Formula & Symmetry & System & Theory & Remark & Result \\
\hline
ordered W$_{0.5}$Mo$_{0.5}$O$_{3}$ & - & two-dimensional crystal, -0.8% biaxial strain in its plane & LDA+SOC & doubtful & IP 8.44 eV \\
Hg$_{4}$Mg$_{3}$Se$_{7}$ & R3m, no. 160 & R3m order with 29% unlike pairs & OFR2 & - & calculated energy band gap 0.00 eV \\